NH2NH(ads) → NHNH(ads) + H(ads) on the Ru(10-11) surface by rev-vdW-DF2 (remark: this method missed its lab check) -> activation barrier from the adsorbed reactant 0.77 eV
(Ca, Zr) co-doped layered hexagonal AlN with 25% Ca and 25% Zr on the cation sites, layers held flat, stress-free, Al24Ca12Zr12N48 SQS supercell, one configuration by GGA-PBEsol (remark: not checked against measurements) -> energy relative to the wurtzite phase 72.2 meV per formula unit
amorphous InGaZnO4 of low density (5.24 g/cm³), O atom (bonded to 1 In, 1 Ga and 2 Zn; 3.12 Å from the defect) at interstitial H (charge +1; as a hydroxyl; nearest metals Ga at 2.4 Å, Zn at 2.5 Å, Ga at 2.7 Å, Ga at 3.4 Å and Zn at 3.5 Å) by HSE06 on r2SCAN geometries (remark: such values missed their lab check; a learned potential made the glass; the sign means little, as η is near 1) -> quadrupole coupling C_Q of ¹⁷O -1.67 MHz
an O vacancy near the interface of Si4O5N2 on Si(001), 4.7 Å into the amorphous Si4O5N2 from interface 1, total charge 0, reaction: among the atoms of Si-Si + H2, a step that breaks H-H and forms Si-H and Si-H by HISS (remark: one path at one site in one model; may include a change elsewhere in the stack; not checked against measurements) -> energy of the initial state relative to the neutral site alone and H2 in the gas 0.14 eV, energy of the final state relative to the neutral site alone and H2 in the gas -2.93 eV
α-Al2O3 (R-3c), P on Al's site, charge +1, spin 1/2, about C3 symmetry, nucleus: Al with 6 O at 1.82 to 2.11 Å, 3.42 Å from the atom with the most spin, mean of 3 alike by PBEsol on HSE06 geometries (remark: this charge is never the stable one; the isotropic part lacks core polarization) -> isotropic ²⁷Al hyperfine coupling a 8.10 MHz, axial ²⁷Al hyperfine coupling b (A∥ = a + 2b) 0.84 MHz
HF2⁻-induced splitting of Sn(OH)3-OSn(OH)3 (SnO2 model cluster) at its Sn–O bond under aqueous conditions, 1 further explicit water, etchant at 1 mol/L, a path on which the metal first binds the new group by r2SCAN-D4/SMD//B3LYP-D4 (remark: this method missed its lab check; includes the metal's uptake of water; the metal may hold too few waters; with so few waters the separated reactants lie too high, so the etchant seems too reactive; forms with a further bridge, which can be much lower, were left out) -> Gibbs energy of the reactant complex relative to the separated reactants (25 °C) -39.3 kJ/mol, Gibbs energy of the first transition state relative to the separated reactants (Sn-F forms, 25 °C) -30.5 kJ/mol, Gibbs energy of the first intermediate relative to the separated reactants (with the bond whole and a new group other than water on the metal, 25 °C) -69.9 kJ/mol, Gibbs energy of the second transition state relative to the separated reactants (H transfer, 25 °C) -65.7 kJ/mol, Gibbs energy of the second intermediate relative to the separated reactants (with the bond whole and a new group other than water on the metal, 25 °C) -83.0 kJ/mol, Gibbs energy of the third transition state relative to the separated reactants (Sn-F forms and H transfer, 25 °C) -70.0 kJ/mol
Hf(NH2)I2* → Hf(HI)(NH)I* on Hf/N-terminated HfN(100) by rev-vdW-DF2 (remark: this method missed its lab check; the program warned about an electronic state) -> activation barrier from the adsorbed reactant 2.31 eV
the gas-phase ligand exchange MoOCl3 + AlH(CH3)2 → MoH(O)Cl2 + Al(CH3)2Cl by ωB97X-D3(BJ) -> Mo-Cl distance (reacting bond in the first reactant) 2.24 Å, Mo-Cl Mayer bond order (reacting bond in the first reactant) 1.09, Hirshfeld charge on the Mo in the first reactant 0.76 e, Al-H distance (reacting bond in the second reactant) 1.59 Å, Al-H Mayer bond order (reacting bond in the second reactant) 0.94, Hirshfeld charge on the Al in the second reactant 0.55 e
gas-phase reaction TaF4(OiPr) → TaF3(OiPr) + F by a collision-limit estimate on ωB97M(2)//PBE0-D3(BJ) (remark: not checked against measurements) -> log10 of an upper bound on the high-pressure rate constant in s⁻¹ (200 °C) -47.1, log10 of an upper bound on the high-pressure rate constant in s⁻¹ (300 °C) -35.9, log10 of an upper bound on the high-pressure rate constant in s⁻¹ (400 °C) -28.0
the gas-phase reaction ZnMe2 → ZnMe + Me by a collision-limit estimate on ωB97M(2)//PBE0-D3(BJ) (remark: not checked against measurements) -> log10 of an upper bound on the high-pressure rate constant in s⁻¹ (200 °C) -17.1, log10 of an upper bound on the high-pressure rate constant in s⁻¹ (300 °C) -11.0, log10 of an upper bound on the high-pressure rate constant in s⁻¹ (400 °C) -6.8
polar orthorhombic (Pca21) Hf0.5Zr0.5O2 with In on 3.12% of the cation sites and Ta on 3.12% of the cation sites, stress-free, one quasi-random Hf15Zr15InTaO64 cell, single domain, axis 1 the long one and 3 along the polarization as counted from fluorite by HSE06 hybrid DFT (remark: not checked against measurements) -> elastic constant C44 93 GPa, elastic constant C55 84 GPa, elastic constant C66 127 GPa
cubic In2O3, oxygen monovacancy (V_O), q = +2, no scattering by free electrons or holes by PBEsol (partly with r2SCAN force constants) + T-matrix and Boltzmann transport (remark: the same calculation in r2SCAN missed its lab check on dopants that give free carriers; the defect's scattering is probably a little low; the change in the bonds probably reaches beyond the atoms calculated; a lower structure may have been missed; this charge state may not be the stable one) -> threshold defect concentration (lowering the lattice thermal conductivity at 300 K by 10%) 7e+19 cm⁻³
dissociation of adsorbed SiCl3I into adsorbed SiCl3 and I on the Si-terminated (111) surface of C54-phase TiSi2 with 8.8 preadsorbed Si atoms per nm², 1.36 nm² surface supercell by RPBE//rev-vdW-DF2 (remark: not checked against measurements) -> reaction energy (each species adsorbed separately) -0.73 eV
H interstitial in amorphous In-Ga-Zn-O (In:Ga:Zn = 1:3:2), mean value from 5 sites, O(hydroxyl) cation environment 1 × In + 2 × Zn by HSE06 hybrid DFT (remark: a learned potential made the glass; not checked against measurements) -> lowest single-hop barrier (charge +1, the proton moves to another O) 0.77 eV
amorphous In-Ga-O with In:Ga = 1:1, In atom (with a share of the trapped electrons; neighbours O at 2.07, 2.13, 2.20 and 2.22 Å; nearest metal Ga at 2.99 Å; 1.97 Å from the defect) at an O vacancy (charge 0; the missing O was bonded to 3 In; nearest metals In at 1.8 Å, In at 2.0 Å, In at 2.0 Å, Ga at 3.2 Å and In at 3.6 Å) by r2SCAN ΔSCF (remark: not checked against measurements; a learned potential made the glass) -> core-level In 3d binding-energy shift (relative to its element's mean in the defect-free film) 0.19 eV
Si2N2O (Cmc21), Al on Si's site next to a vacancy of O, charge 0, spin 1/2, about C1 symmetry, nucleus: Si with 1 O at 1.62 Å and 3 N at 1.72 to 1.74 Å, 3.02 Å from the atom with the most spin by DD-PBE0 on HSE06 geometries (remark: this charge is never the stable one) -> net spin on the atom (in its Voronoi cell) 0.006 electrons